Simulation summary

## H-terminated Si(111) with 5.2 H per nm² replaced by F, one impact of a neutral 50 eV Ar atom, incident along the normal, aimed at a point 0.1 Å from the highest Si atom, on a line that passes 0.10 Å from H 1.5 Å above the top and 0.10 Å from Si at the top, slab at 0 K, depths below the host's highest atom, negative above it
r²SCAN molecular dynamics results
remark: one trajectory, not a mean
E_kin,slab(t = 23.8 fs): 18.90 eV
E_kin,slab(t = 31.4 fs): 30.53 eV
E_kin,slab(t = 107 fs): 4.64 eV
E_kin,slab(t = 224 fs): 3.18 eV
E_kin,slab(t = 290 fs): 2.52 eV
E_kin,slab(t = 345.5 fs): 3.46 eV